DFT results

With rev-vdW-DF2, we obtain for atomic Ir adsorbed on Al/Ir-terminated IrAl(110) precovered with 5.9 Al(CH3) per nm² (1.02 nm² cell) a shortest bond from adsorbate Ir to surface Al of 2.43 Å and a shortest bond from adsorbate Ir to surface Ir of 2.87 Å.